First-principles data

Formula & Symmetry & Method & Formation energy [eV per atom] \\
\hline
Mo$_{3}$NiB$_{3}$ & Cmcm, #63 & r2SCAN+rVV10 & -0.5 \\